Simulation summary

Compound; System; Functional; Remark; Transition level ε(-/2-) measured from the VBM [eV]; Transition level ε(-/2-) measured down from the CBM [eV]
elemental silicon-I; indium-boron pair (In(Si)–B(Si)), net spin 1 μB at charge -1 and 0 μB at charge -2; r²SCAN; "the pair isn't bound at some charges; this method missed its lab check"; 0.46; 0.31